DFT results

NiAs-type SnIr (No. 194), (110) surface plane, 10.4 Å film
functional: r2SCAN+rVV10
density of states within about 0.2 eV of the Fermi level: 0.375 states/eV per atom

tetragonal Ti-Ni-Pt-Al compound Ti$_{2}$NiPtAl$_{10}$ (No. 139)
functional: EAM (force field)
remark: doubtful: it relaxed to a cell whose proportions differ from the given one's by over 8%
elastic Debye temperature: 292.5 K

Mg2SeTe (R-3m), (11-20) surface, 6.0 Å film
functional: HSE06
surface energy: 0.7 J/m2

monoclinic ruthenium selenide (RuSe$_{2}$) (No. 12), ultrathin sheet, 1 layer
functional: r2SCAN+D3(BJ)
energy of formation: -0.3 eV/atom

tetragonal Cr-Fe-Rh compound CrFeRh$_{14}$ (No. 123)
functional: PBEsol
density of states within about 0.4 eV of the Fermi level: 1.240 states/eV per atom
spin polarisation near the Fermi level: 7.51 %
largest spin moment on one atom: 2.793 μB

orthorhombic Hf-Tl-Ga compound HfTl$_{2}$Ga (No. 69)
functional: HSE06
volume: 22 Å³/atom

tetragonal yttrium iron platinum germanide (Y$_{2}$FePt$_{3}$Ge$_{4}$) (No. 115)
functional: HSE12s
density of states within about 0.4 eV of the Fermi level: 0.344 states/eV per atom

trigonal titanium cobalt germanide (TiCoGe) (No. 157)
functional: WC
density of states within about 0.4 eV of the Fermi level: 0.791 states/eV per atom
largest spin moment on one atom: 0.004 μB

TiCoNiZn (F-43m), Pt substituting for Co, 1 in 8
functional: PET-OMat-S (machine-learned potential)
substitution energy: -0.9 eV

hexagonal Zr-Pt-Ni-Zn compound Zr$_{3}$PtNi$_{2}$Zn$_{3}$ (No. 189)
functional: MS-PBEl
remark: doubtful: it includes the strain energy of another functional's geometry
energy of formation: -0.6 eV/atom

trigonal Ni-Ga-Al compound Ni$_{3}$Ga$_{2}$Al (No. 164), Zn$_{\mathrm{Ga}}$, 1 in 12
functional: r2SCAN+SOC
density of states within about 0.4 eV of the Fermi level: 0.458 states/eV per atom

Co3IrAl4 (Pmmm)
functional: PET-OMat-S (machine-learned potential)
shear modulus (Hill average): 100.6 GPa
Young's modulus (Hill average): 255.6 GPa
Poisson's ratio (Hill average): 0.270
longitudinal speed of sound in a polycrystal: 6.281 km/s
transverse speed of sound in a polycrystal: 3.524 km/s
elastic Debye temperature: 506.9 K

monoclinic VNaO$_{2}$F$_{2}$ (No. 4)
functional: r2SCAN
lattice constant a: 6.378 Å
lattice constant b: 3.533 Å
lattice constant c: 7.149 Å

orthorhombic CuScBaTe$_{2}$Se (No. 36)
functional: PBEsol
volume: 27 Å³/atom

ZnInNO (Pca21)
functional: MACE-MPA-0 (machine-learned potential)
volume: 14 Å³/atom

YbIr (Pm-3m), (110) surface, 11.6 Å film
functional: N12
surface energy: 1.4 J/m2

RbWCl6 (R-3m)
functional: PBEsol
elastic constant C33: 29.45 GPa
elastic constant C44: 5.77 GPa
Poisson's ratio (Hill average): 0.312
longitudinal speed of sound in a polycrystal: 2.167 km/s
transverse speed of sound in a polycrystal: 1.133 km/s
elastic Debye temperature: 124.9 K

orthorhombic lutetium indium oxide (LuInO$_{3}$) (No. 62), Sn$_{\mathrm{In}}$, 1 in 8
functional: r2SCAN
lattice constant a: 5.731 Å
lattice constant b: 8.191 Å
lattice constant c: 5.416 Å
mean distance from the doped site to its 6 nearest neighbours: 2.110 Å
change in volume per atom: 0.862 %

Sr-Ca compound Sr$_{4}$Ca$_{3}$, (110)-cut slab, about 10 Å thick ({110} on the underlying cubic axes), with Ba for the outermost Ca
functional: r2SCAN
density of states within about 0.2 eV of the Fermi level: 1.374 states/eV per atom

tetragonal Cs$_{5}$HBr$_{4}$ (No. 139), (110) surface plane, 10.7 Å film
functional: HSE06
surface energy: 0.1 J/m2

tetragonal hafnium chromium nitride (Hf$_{3}$Cr$_{2}$N$_{5}$) (No. 139), (110) surface plane, 8.8 Å film
functional: PBEsol
net moment: 0.6 μB/atom

FePt3Ga (C2/c)
functional: HSEsol
theoretical band gap: 0.0 eV

rhombohedral Co-Ag-Sn compound Co$_{2}$AgSn$_{4}$ (No. 166)
functional: BEEF-vdW
density of states within about 0.2 eV of the Fermi level: 0.547 states/eV per atom

rhombohedral hafnium telluride (HfTe$_{2}$) (No. 166), ultrathin sheet, 1 layer
functional: GAM
remark: doubtful
work function: 4.5 eV